Calculated properties

Zn3InAlO6 [R3m], biaxial ε∥ = +0.5%, (0001) plane | r²SCAN | unit-cell edge length a 3.269 angstrom | cell length c 41.20 angstrom | density ρ 5.671 g/cm³ | mean nearest-neighbor separation 1.953 angstrom | minimum distance from O to its nearest neighbors 1.870 angstrom | maximum first-shell O–neighbour separation r_max 2.186 angstrom